Simulation summary

We ran transition-state theory on RPBE with r²SCAN+rVV10's prefactor on a single Ag adatom at a step along the close-packed direction of Ag(100) (remark: the same calculation in r2SCAN+rVV10 missed its lab check on barriers; the prefactor is assumed, and may be tenfold off) and found that its exchange-mediated step-descent rate per path, 25 °C is 62000 s⁻¹, its exchange-mediated step-descent rate per path, 100 °C is 2.1e+06 s⁻¹, its exchange-mediated step-descent rate per path, 250 °C is 1.1e+08 s⁻¹ and its exchange-mediated step-descent rate per path, 400 °C is 1e+09 s⁻¹.
We ran PBEsol on wurtzite Zn0.67Mg0.33O with hafnium substituted on 4.17% of cation sites and a compensating cation-vacancy concentration of 4.17% of cation sites (stress-free, one quasi-random Zn28Mg16Hf2O48 cell) (remark: the same calculation in HSE06 missed its lab check) and found that its theoretical energy band gap (counting any defect levels) is 1.51 eV.
When the reaction Ru(cymene)(tmm)(g) + 2 (CH3)3CNH2(g) → Ru(s) + 10 C2H4(g) + 2 HCN(g) (cymene: p-cymene, tmm: trimethylenemethane) is calculated with r²SCAN+rVV10//rev-vdW-DF2 (remark: this method missed its lab check, putting depositions too far uphill), the ZPE-uncorrected reaction energy (electronic energies only) is 11.40 eV, the Gibbs reaction energy at 200 °C, all gases at 1 bar each is 3.35 eV, the Gibbs reaction energy at 300 °C, all gases at 1 bar each is 1.86 eV and the Gibbs reaction energy at 400 °C, all gases at 1 bar each is 0.40 eV.
We ran ωB97M(2)//PBE0-D3(BJ) on the gas-phase reaction Zr(NEtMe)4 + H2O → Zr(NEtMe)3(OH) + HNEtMe (remark: not checked against measurements; the reactants first form a complex; the barrier from the reactants' complex may be much higher) and found that its ΔH‡ (298 K), one step, relative to separated reactants is -28.4 kJ mol⁻¹.
When the gas-phase protolysis CoCp2 + N2H4 → Co(NH2NH)Cp + CpH is calculated with r²SCAN-D4//ωB97X-D3(BJ) (remark: the same calculation in ωB97M-V missed its lab check on transition metals' reaction enthalpies), the enthalpy of reaction at 298 K is 98.3 kJ mol⁻¹.
We ran RPBE-D3//r²SCAN+rVV10 on aniline adsorbed on bare rutile TiO2(110) (coverage 0.87 per nm², intact) (remark: depends on the slab's thickness) and found that its adsorption energy (negative if bound) is -1.62 eV.
We ran LDA on r²SCAN geometries on slip by [001] on (110) in RhAl in Pm-3m (remark: not checked against measurements) and found that its unstable stacking energy, atoms relaxed only perpendicular to the fault plane is 1550 mJ/m².
When the step along [011] on the Al-terminated (100) surface of RuAl in Pm-3m, #221 (unreconstructed, one layer high, from the vicinal (6 -1 1) surface with terraces 12.6 Å wide, lowest-energy edge termination in PBEsol at midway chemical potentials, whose least coordinated atom is Al with 6 neighbours, stoichiometric) is calculated with r²SCAN+rVV10 on rescaled PBEsol geometries (remark: such dipoles came out smaller than the few measured ones), the step-edge dipole p_step per unit cell along the step (positive if the work function drops) is -0.789 D.